| Compound | Space group | Functional | Valence-band spin-splitting energy [meV] | Spin-splitting coefficient α_VB [eV Å] | Spin splitting of the conduction band [meV] | Conduction-band spin-splitting constant α [eV Å] |
|---|---|---|---|---|---|---|
| Ba₄La₂Ti₃Nb₂O₁₈ | No. 166 | r2SCAN+SOC | 0.00 | 0.00 | 0.00 | 0.00 |
| Cs₂LaYSe₄ | No. 164 | r2SCAN+SOC | 0.00 | 0.00 | 0.00 | 0.00 |